When the gas-phase protolysis Sc(CH3O)Br2 + CH3OH → Sc(CH3O)2Br + HBr is calculated with ωB97X-D3(BJ), the Sc-O distance (new bond in the first product) is 1.85 Å, the Sc-O Mayer bond order (new bond in the first product) is 0.95, the Hirshfeld charge on the Sc in the first product is 0.76 e, the H-Br distance (new bond in the second product) is 1.42 Å and the H-Br Mayer bond order (new bond in the second product) is 0.99.
When an O atom (bonded to 4 In; 3.01 Å from the defect) at an O vacancy holding two H (charge 0; as two H on metals; the missing O was bonded to 3 In; nearest metals In at 2.2 Å, In at 2.3 Å, In at 2.4 Å, In at 3.2 Å and In at 3.2 Å) in amorphous In2O3 is calculated with r²SCAN (remark: not checked against measurements; a learned potential made the glass; with the core hole its sign may differ), the initial-state O 1s binding-energy shift (relative to its element's mean in the defect-free film) is 0.43 eV and the initial-state O 1s binding-energy shift (relative to the same atom without the defect) is 0.28 eV.
We ran r²SCAN on an O atom (bonded to 1 In and 3 Zn; 3.23 Å from the defect) at an O vacancy (charge 0; the missing O was bonded to 2 In and 1 Zn; nearest metals In at 2.0 Å, In at 2.1 Å, Zn at 2.6 Å, Zn at 2.8 Å and Zn at 3.4 Å) in amorphous In-Zn-O with In:Zn = 1:3 (remark: such values missed their lab check; a learned potential made the glass; it may ionize in a larger cell) and found that its quadrupole coupling C_Q of ¹⁷O is 1.97 MHz and its field-gradient asymmetry η is 0.43.
When an H atom (of a hydroxyl; nearest O at 0.985 and 2.55 Å; its O has Zn at 1.99 Å (which has 4 O), Zn at 2.02 Å (5 O), Zn at 2.08 Å (4 O)) at interstitial H (charge -1; as a hydroxyl; nearest metals In at 2.2 Å, Zn at 2.3 Å, Zn at 2.3 Å, Zn at 2.5 Å and Zn at 2.8 Å) in amorphous In-Zn oxide (In:Zn = 1:1) is calculated with r²SCAN (remark: such values missed their lab check, which had only other elements; a learned potential made the glass; it may ionize in a larger cell; metals trap two of the electrons, and in HSE06 such forms are almost never as stable as charge +1), the quadrupole coupling C_Q of ²H is 0.247 MHz and the field-gradient asymmetry η is 0.02.
When Hf-substitutional Sc in freestanding ML 1T-HfS2 is calculated with HSE06 (remark: such sites, shapes and spins missed their lab check), the net spin moment (charge +1) is 0.0 μB, the distance from the Sc atom to its nearest neighbour, S (charge +1) is 2.51 Å, the Bader charge of the Sc atom (charge +1) is 1.88 e, the net spin moment (charge -1) is 0.0 μB, the distance from the Sc atom to its nearest neighbour, S (charge -1) is 2.58 Å and the Bader charge of the Sc atom (charge -1) is 1.91 e.
We ran optB88-vdW//rev-vdW-DF2 on the dissociation of adsorbed SiH3CH3 into adsorbed SiH2CH3 and adsorbed H on the Si-terminated (011) surface of PtSi (b < a < c setting) precovered with 7.6 F per nm² (surface cell area 1.58 nm²) (remark: not checked against measurements; the surface itself rearranges; the layer rearranges into a lower form than its reference; it may split as it lands; an adsorbed state may be short-lived; the layer has a lower arrangement that the search missed; may include a further rebuilding of the surface) and found that its reaction energy (each species adsorbed separately) is 0.01 eV.
When the reaction O-Sn(OMe)3* + NH3 → O-Sn(NH2)(OMe)2* + MeOH (co-reactant's ligand exchange; following O-H* + Sn(OMe)4 → O-Sn(OMe)3* + MeOH; the grafted Sn is bonded to one O and one OH of the surface) on OH-terminated α-cristobalite SiO2(101) with 4.9 OH nm⁻² as single silanols (1.63 nm² supercell) is calculated with HSE06-D3(BJ)//r2SCAN+rVV10 with a CCSD(T) cluster correction (remark: r2SCAN+rVV10 missed its lab check on barriers), the activation barrier (from the adsorbed state) is 0.76 eV, the transition-state energy (relative to the separated reactants) is -0.32 eV, the reverse barrier (from the adsorbed products) is 0.13 eV and the overall barrier (largest rise from any state to a later one, desorption included) is 1.50 eV.
We ran r²SCAN on a Si-site vacancy with 2 H atoms added, near the interface of SiO2 on (001) Si0.75Ge0.25 strained to Si (3.5 angstroms inside the Si0.75Ge0.25 from interface 1) (remark: one site in one model; a nearby site is lower; a lower state of another sort isn't counted; includes a wider rearrangement of the stack; not checked against measurements) and found that its passivation reaction energy (negative if exothermic) exchanging atoms with H2 molecules (Fermi level at mid-gap of Si0.75Ge0.25) is -1.41 eV.
We ran r2SCAN+rVV10 on a gain peak (mostly the Si-H stretch of SiH bonded to three Si; the lower in wavenumber of 2 such) in the infrared difference spectrum (after less before, reacting groups only, field normal to the surface, 20 cm-1 line width) of the step Si-H* + SiMe3(NMe2) → Si-SiMe3* + HNMe2 on H-passivated Si(111) surface with one H bonded to each top-layer Si (cell area 1.2 nm²) (remark: not checked against measurements; the product may have lower forms) and found that its infrared intensity gained (per cell, as that of one line of the same height) is 8.7 km/mol.
We ran a collision-limit estimate on PBE0-D3(BJ) on the gas-phase reaction InMeF2 → InF2 + Me (remark: not checked against measurements) and found that its log10 of an upper bound on the high-pressure rate constant in s⁻¹ (200 °C) is -10.8, its log10 of an upper bound on the high-pressure rate constant in s⁻¹ (300 °C) is -5.8 and its log10 of an upper bound on the high-pressure rate constant in s⁻¹ (400 °C) is -2.3.
We ran PBEsol ΔSCF on r2SCAN+rVV10 geometries on a surface Al atom (bonded to 6 O, and to Al of the adsorbate; 3.1 Å below the adsorbate-free surface's top heavy atom) beside the adsorbed product of the step O-H* + (O)2AlEt* → (O)3Al* + C2H6 (earlier: AlEt3 monomer binds at O-H and loses Et as C2H6, then the grafted group loses Et as C2H6 to another O-H) on hydroxylated α-Al2O3(0001) termination with 15.3 μ-OH/nm² (θ = 0.73 nm⁻²) (remark: its lab check passed, but had no case like this; its calibration, in a metal, may not carry over; the product may have lower forms) and found that its core-level Al 2p3/2 binding energy (from the vacuum level of the adsorbate-free surface, calibrated to one measured line) is 77.38 eV.
When a near-interface Ga dangling bond backed by three N, SiO2 on the polar faces of GaN (0.7 Å into the GaN from interface 1, the Ga face, (0001), of GaN against SiO2, total charge 0, reaction: Ga-H → bare Ga + H on a nearby anion) is calculated with r2SCAN + harmonic transition-state theory (remark: one path at one site in one model; more than one step, with one saddle converged; only H's modes are counted; no tunnelling; not checked against measurements), the kinetic isotope effect on the forward rate, hydrogen over deuterium (at 125 °C) is 1.8, the kinetic isotope effect on the forward rate, hydrogen over deuterium (at 400 °C) is 1.6, the kinetic isotope effect on the reverse rate, hydrogen over deuterium (at 125 °C) is 3.4 and the kinetic isotope effect on the reverse rate, hydrogen over deuterium (at 400 °C) is 2.2.
We ran r²SCAN on C on P's site next to C on P's site in zinc-blende InP (F-43m) (charge +2, atom: C with 1 C at 1.26 Å and 3 In at 2.35 to 2.53 Å, part of the defect) (remark: leaves out electrons in basins with no nucleus) and found that its Bader charge of C (ground state) is -0.21 e.
When the etch step SF6(g) → 3 F (each on 1 Ta) + SF3 (near the surface, with no covalent bond to it), where the SF3 is held as a cation (SF6 breaking its S-F bond) on bare θ-TaN(0001), ending in Ta (0.89 nm² cell) is calculated with transition-state theory on RPBE//r2SCAN+rVV10 (remark: not checked against measurements; its electronic state is in doubt; the surface is metastable, as it has a lower form), the log10 of the rate of crossing the barrier in s⁻¹ (from the gas at 1 Torr, per free site, 250 °C) is -0.3 and the log10 of the rate of crossing the barrier in s⁻¹ (from the gas at 1 Torr, per free site, 600 °C) is 1.4.
We ran optB88-vdW//rev-vdW-DF2 on the reaction Ni(tmeda)Cl* + AlH(CH3)2Cl* → Ni(tmeda)(CH3)Cl* + AlH(CH3)Cl* on Al-terminated NiAl(100) (tmeda: tetramethylethylenediamine) (remark: the same calculation in rev-vdW-DF2 missed its lab check; a bond is so stretched that an adsorbate may be little more than its pieces; only an estimate, as no saddle converged) and found that its activation barrier from the separately adsorbed reactants is 0.88 eV.
We ran r²SCAN on a Ga atom (with a share of the trapped electrons; neighbours O at 1.88 and 1.90 Å; H at 1.79 Å; nearest metal Zn at 2.32 Å; 1.4 Å from the defect) at an O vacancy holding one H (charge -1; as H on metal; the missing O was bonded to 2 Ga and 1 Zn; nearest metals Ga at 1.4 Å, Zn at 1.8 Å, Ga at 2.2 Å, Ga at 3.1 Å and Ga at 3.2 Å) in amorphous Ga-Zn oxide (Ga:Zn = 2:1) (remark: not checked against measurements; a learned potential made the glass; metals trap two of the electrons; without the cell's charged background, about 0.2 eV higher per unit of positive charge; with the core hole its sign may differ) and found that its initial-state Ga 1s binding-energy shift (relative to its element's mean in the defect-free film) is 0.30 eV and its initial-state Ga 1s binding-energy shift (relative to the same atom without the defect) is 0.10 eV.
We ran r2SCAN ΔSCF on r2SCAN+rVV10 geometries on a C atom (in C2H6GaO3; bonded to 3 H and Ga) of the adsorbed product of the step O-GaMe2* + O3 → O-GaMe(OOOMe)* (earlier: GaMe3 binds at O-H and loses Me as CH4) on (010)-oriented β-Ga2O3 with a hydroxylated surface (terminal OH: 5.8 × 10¹⁴ cm⁻², bridging OH: 5.8 × 10¹⁴ cm⁻²) (θ = 0.73 nm⁻²) (remark: not checked against measurements; the product may have lower forms) and found that its core-level C 1s binding-energy shift (relative to C bonded to 3 H and Ga in gaseous GaMe3) is -0.08 eV, its initial-state part of the C 1s shift (relative to C bonded to 3 H and Ga in gaseous GaMe3) is 0.90 eV and its final-state (screening) part of the C 1s shift (relative to C bonded to 3 H and Ga in gaseous GaMe3) is -0.98 eV.
We ran rev-vdW-DF2 on the elementary step CoH(PF3)3* → CoH(PF3)2* + PF3* on CoSi2(110) with mixed Co/Si termination and found that its Co-P distance in the transition state (breaking bond) is 3.51 Å, its magnitude of the transition state's imaginary frequency (rigid slab) is 23 cm-1, its net Bader charge on the adsorbate in the transition state is -0.48 e and its zero-point correction to the forward barrier is -0.06 eV.
We ran r2SCAN+rVV10//rev-vdW-DF2 on the reaction 1/2 [ScBr3]2(g) + 4 SiHCl3(g) → ScSi(s) + 3 SiBrCl3(g) + 1/2 H2(g) + 3 HCl(g) (remark: this method missed its lab check, putting depositions too far uphill) and found that its electronic reaction energy is 4.04 eV, its reaction free energy with each gas at 1 bar (200 °C) is 2.94 eV, its reaction free energy with each gas at 1 bar (300 °C) is 2.72 eV and its reaction free energy with each gas at 1 bar (400 °C) is 2.51 eV.
We ran HSE06 on a Bi dopant on a Ge site (BiGe) in cristobalite-like germanium diselenide (I-42d, #122) (using elemental reference phases for the atomic chemical potentials) (remark: not checked against measurements) and found that its formation energy with Fermi level in mid gap is 1.24 eV, its most stable charge with Fermi level in mid gap is -1 e, its formation energy with Fermi level at valence band top (charge +1) is 0.77 eV, its formation energy with Fermi level at valence band top (charge 0) is 1.56 eV and its formation energy with Fermi level at valence band top (charge -1) is 2.46 eV.
When the Mg–H complex (Mg(Al)–H(i)) in aluminum nitride (AlN) (μ_tot(q = +1) = 1 μB, μ_tot(q = 0) = 0 μB) is calculated with r²SCAN (remark: one charge would lose its carrier to a band; such values missed their lab check), the effective phonon energy (charge +1, along the +1/0 configuration coordinate) is 42 meV, the relaxation energy (charge 0, from the geometry of charge +1) is 0.36 eV, the Huang Rhys factor (charge 0, from the geometry of charge +1) is 4.3, the effective phonon energy (charge 0, along the +1/0 configuration coordinate) is 63 meV and the emission width at 0 K (electron capture at charge +1) is 0.46 eV.
We ran r²SCAN on vacancy-mediated migration of Pd in tungsten disilicide (WSi2) (I4/mmm, #139) (Si-site substitutional–vacancy pair, vacancy also on the Si site) (remark: not checked against measurements; activation energies built on it missed their lab check) and found that its migration barrier (within the (001) plane) is 0.61 eV, its upper bound on the migration barrier (in all three dimensions) is 2.26 eV and its top of the highest hop in which the guest moves (above the lowest guest-vacancy pair) is 0.20 eV.
We ran r2SCAN+rVV10 on Pca2₁ ZrO2 with 6.25% Pr on cation sites, compensated by vacancies on 1.56% of O sites (stress-free, single Zr30Pr2O63 special quasirandom structure, collective polarization reversal through the nonpolar tetragonal intermediate) and found that its mean travel of the anions relative to the cations is 0.517 Å and its effective charge of an anion over its travel is -1.97 e.
We ran binary-encounter-Bethe (BEB) theory on G0W0 levels//ωB97X-D3(BJ) on gaseous TiF4(CO) (name: carbonyltetrafluorotitanium) (remark: not checked against measurements) and found that its peak total electron-impact ionization cross section is 10.5 Å² and its electron energy at the peak of the ionization cross section is 114 eV.
When a Zn atom (with a share of the trapped electrons; neighbours O at 2.01, 2.09, 2.30 and 2.31 Å; nearest metal Ga at 2.40 Å; 1.72 Å from the defect) at an O vacancy holding one H (charge -1; as H on metal; the missing O was bonded to 1 In, 1 Ga and 1 Zn; nearest metals Ga at 1.7 Å, Zn at 1.7 Å, In at 2.4 Å, Ga at 2.6 Å and In at 2.9 Å) in InGaZnO4 (amorphous) is calculated with LAK ΔSCF on r2SCAN geometries (remark: not checked against measurements; a learned potential made the glass; it may ionize in a larger cell; metals trap two of the electrons, and in HSE06 such forms are almost never as stable as charge +1; without the cell's charged background, about 0.2 eV higher per unit of positive charge), the core-level Zn 2p binding-energy shift (relative to its element's mean in the defect-free film) is -0.30 eV.
We ran HSE06 on r2SCAN geometries on an O atom (neighbours Zn at 1.86 Å (which has 4 O), In at 2.08 Å (6 O), In at 2.14 Å (4 O); 2.7 Å from the defect) at an O vacancy (charge 0; the missing O was bonded to 2 In, 1 Ga and 1 Zn; nearest metals In at 1.4 Å, Ga at 1.7 Å, In at 2.5 Å, Zn at 2.6 Å and In at 3.5 Å) in amorphous In-Ga-Zn oxide (In:Ga:Zn = 10:1:1) (remark: such values missed their lab check; a learned potential made the glass) and found that its quadrupole coupling C_Q of ¹⁷O is 3.79 MHz and its field-gradient asymmetry η is 0.74.
When a Ga atom (bonded to 4 O; 3.87 Å from the defect) at interstitial H (charge -1; as a hydroxyl; nearest metals Ga at 2.4 Å, In at 2.5 Å, In at 2.8 Å, In at 3.0 Å and In at 3.6 Å) in In-Ga-Zn oxide (amorphous, 3:2:1 metal atomic ratio) is calculated with HSE06 on r2SCAN geometries (remark: such values missed their lab check; a learned potential made the glass; it may ionize in a larger cell; metals trap two of the electrons, and in HSE06 such forms are almost never as stable as charge +1), the quadrupole coupling C_Q of ⁷¹Ga is 15.6 MHz.
We ran LAK on r2SCAN geometries on a Ga atom (bonded to 4 O; 3.72 Å from the defect) at interstitial H (charge -1; as H on metal; nearest metals Zn at 1.6 Å, Zn at 1.8 Å, Zn at 3.0 Å, Zn at 3.6 Å and Ga at 3.7 Å) in In-Ga-Zn oxide (amorphous, 3:1:2 metal atomic ratio) (remark: such values missed their lab check; a learned potential made the glass; usually not the lowest form at this charge; includes a lasting rearrangement of the glass) and found that its quadrupole coupling C_Q of ⁷¹Ga is 24.4 MHz.
We ran LDA on r2SCAN+rVV10 geometries on a shorted capacitor of wurtzite Al0.67Sc0.33N (0001) between Pt(111) electrodes (8 cation planes thick, ordered alloy with zigzag chains of the rarer cation, fcc Pt strained to fit the film, abrupt single-domain model, polarized from bottom to top, with one added N atom in the layer of cation plane 4 from the bottom, one per 55 Å², neutral cell) (remark: not checked against measurements) and found that its formation energy of the added N (relative to N2 at 0 K, uncorrected) is 2.46 eV.
When a freestanding (100) thin film (t = 1.1 nm) of copper dialuminide (CuAl2) (I4/mcm, #140) (atomic layers: 11, termination: Al on both faces, as-cut spacing to next Al layer: 1.09 Å, adsorbate: ordered Cl on top face, coverage: 3.5 atoms/nm²) is calculated with PBEsol on rescaled r2SCAN geometries (remark: partly reconstructed from the ideal cut), the density of states at the Fermi level (per atom of the conductor) is 0.356 states/(eV atom).
When one Au adatom at the triangular-microfaceted B step of the Ag(111) surface is calculated with transition-state theory on r2SCAN+rVV10 (remark: this method missed its lab check on barriers), the rate per path of hopping along the step's foot (25 °C) is 100000 s⁻¹, the rate per path of hopping along the step's foot (100 °C) is 2.8e+06 s⁻¹, the rate per path of hopping along the step's foot (250 °C) is 1.2e+08 s⁻¹ and the rate per path of hopping along the step's foot (400 °C) is 9.6e+08 s⁻¹.
We ran LAK on r2SCAN geometries on Zn-site-doped InGaZnO4 (R3m, Si/(Si + Zn) = 4 at.%, N_Si = 4.9×10²⁰ cm⁻³) (crystal with separate Ga and Zn layers, neutral dopants in a periodic supercell, undoped r2SCAN lattice parameters, C_s site symmetry, without SOC) (remark: the same calculation in HSE06 missed its lab check) and found that its optical effective mass along c (undoped host with as many electrons in rigid bands) is 0.426 m_e and its optical effective mass perpendicular to c (undoped host with as many electrons in rigid bands) is 0.412 m_e.